| compound | symmetry | system | method | result |
|---|---|---|---|---|
| SnAuAgO2 | C2/c | in the AgAuPbO2 lattice | HSE06 hybrid DFT | calculated band gap 1.82 eV |
| In3Ga3Al4P6As4 | Cm | - | DFT (PBEsol) | ΔEf -0.35 eV per atom |
| Ca3WO6 | P21/c | +0.5% biaxial strain in the (100) plane | DFT (PBEsol) | strain energy Es 0.391 meV atom⁻¹; average in-plane normal stress (+ tensile, − compressive) 1.200 GPa |
| InB3As4 | Cm | - | HSE06 hybrid DFT | calculated band gap 0.00 eV |